Computed values

r2SCAN+rVV10 predicts that Sr2PI (R-3m) has a shear modulus of 21.2 GPa and a Young's modulus of 52 GPa.

r2SCAN+rVV10 predicts that ScInS<sub>2</sub> (R-3m, No. 166) has a net magnetic moment of 0.0 μB per atom.

DD-RSH-CAM with spin-orbit coupling predicts that Ag<sub>2</sub>MgI<sub>4</sub> (I-42m, No. 121) has a theoretical excess of the least direct gap over the band gap by DD-RSH-CAM of 0.00 eV.

hybrid DFT (HSE06) predicts that vacancy-ordered double perovskite Cs<sub>2</sub>HfBr<sub>6</sub> has a theoretical least direct gap of 4.39 eV.

r2SCAN+rVV10 gives Ba<sub>2</sub>BiI (R-3m, No. 166) a formation energy of -1.6 eV per atom.

DFT (r2SCAN) predicts that Rh<sub>5</sub>Ga<sub>2</sub>As (Pbam, No. 55) has a formation energy of -0.5 eV per atom.

r2SCAN+rVV10 predicts that vacancy-ordered double perovskite Cs<sub>2</sub>ZrBr<sub>6</sub> has a volume of 35 Å³ per atom.

DD-r2SCANH with spin-orbit coupling gives TlLuTe2 (R-3m) a theoretical band gap of 1.1 eV.